DFT results

Crystal	Space group	System	Theory	Theoretical E_gap [eV]
Lu2SeO5	Aem2	on the lattice of Bi2SeO5	r2SCAN+D3(BJ)	4.45